First-principles data

At the HSE06 level, Re on Al's site in α-Al2O3 in R-3c (charge -1, spin 1/2, about C1 symmetry, nucleus: Al with 6 O at 1.81 to 1.98 Å, 3.47 Å from the atom with the most spin) shows a ²⁷Al CQ of -4.25 MHz, an EFG asymmetry parameter η of 0.52, a N↑ − N↓ in the atom's Voronoi cell of 0.003 electrons, a s contribution to the site's PAW-sphere spin magnetisation of 0.001 electrons, a l = 1 component of the spin population in the atom's PAW sphere of 0.001 electrons and a d-orbital spin population in the atom's PAW sphere of 0.001 electrons.